Simulation summary

compound  functional  remark  result
FeB-structured ZrSi(210) covered by Cr(110)  r²SCAN+rVV10  -  work of interfacial separation per unit area 3.37 J/m²; adhesion energy Wad (capped at twice the metal's surface energy) 3.37 J/m²; Young's contact angle 86 deg; film–substrate separation 2.01 Å
AlGaSb2(001) contacted by ScAg  r²SCAN  -  specific interfacial energy -0.21 J/m²
P-1 Te3SeO8(001) on F-43m BAs(110)  r²SCAN+rVV10  -  interface separation energy 0.32 J/m²; minimum distance across the interface d_min 1.47 Å; interface dipole potential step ΔV -1.59 eV
rhombohedral GeSb2Te4(0001)/trigonal CaI2(0001) heterostructure  r²SCAN+rVV10 with HSE06 band edges  -  valence-band edge of GeSb2Te4 above that of CaI2 2.14 eV
R-3m GeSb2Te4(0001) on I4/mcm TlInTe2(100)  r²SCAN+rVV10  -  interface separation energy 0.23 J/m²; minimum distance across the interface d_min 3.71 Å; interface dipole potential step ΔV 0.01 eV
CuAu-type NbIr(101)/B1 CdO(100)  r²SCAN+rVV10  this method failed a lab check: work of separation  interface separation energy 2.58 J/m²
Fd-3m ZrW2(111) on P-3m1 Ge2Sb2Te5(0001)  r²SCAN+rVV10  -  minimum distance across the interface d_min 2.70 Å; interface dipole potential step ΔV 0.50 eV
4H-SiC(000-1) contacted by V  r²SCAN with HSE06 band edges  this method failed its lab check  Schottky barrier height for electrons 1.36 eV; Schottky barrier height for holes 1.77 eV
cubic ZnGa2O4(100) contacted by tetragonal NbPd3(001)  r²SCAN+rVV10 with HSE06 band edges  this method failed a lab check: a barrier's change between two metals on one substrate  Schottky barrier height for electrons 0.66 eV; Schottky barrier height for holes 3.76 eV
β-Al0.25Ga1.75O3/β-Al0.75In0.25GaO3 on β-Ga2O3(010)  a dielectric-dependent hybrid with spin–orbit coupling  this method failed a lab check: barrier for holes  valence-band edge of β-Al0.25Ga1.75O3 above that of β-Al0.75In0.25GaO3 0.046 eV
largely disordered Be3Nb in contact with ZrO2  r²SCAN with HSE06 band edges  a learned potential made the glass; doubtful  Schottky barrier height for holes 4.081 eV
P63/mmc V2AlC(0001) on C2/m Sb2AsS2(20-1)  r²SCAN+rVV10  this method failed a lab check: work of separation  interface separation energy 3.09 J/m²